{"compound": "free-standing SnO2(110) thin film (rutile, P42/mnm, 6 cation layers)", "system": "2×1 cell, bare, doped with 1 Ti for Sn per 43 Å² cell, dopants in the outermost cation layer", "method": "r²SCAN+rVV10", "remark": "this method missed its lab check", "segregation energy, E(Ti at this site) − E(Ti at film center) [eV per Ti]": -0.602}